First-principles data

When Mg$_{2}$PN$_{3}$ in Cmc2$_{1}$ is calculated with PET-OMat-S+D3(BJ) (machine-learned potential), the E$_{form}$ is -1.1 eV atom⁻¹.